DFT results

clean (-111)-oriented monoclinic ZrO2 surface, surface Zr atom (bonded to 6 O, and to 2 Br of the adsorbate; 1.3 Å below the adsorbate-free surface's top heavy atom) beside reacted Br2 (split into Br (on Zr) and Br (on O and Zr)), at a coverage of 0.75/nm² by HSE06 ΔSCF on r²SCAN+rVV10 geometries (remark: its lab check passed, but had no case like this; its calibration, in a metal, may not carry over; other products may be lower; less sure for a transition metal in a compound) => core-level Zr 3d5/2 binding energy (from the vacuum level of the adsorbate-free surface, calibrated to one measured line) 186.79 eV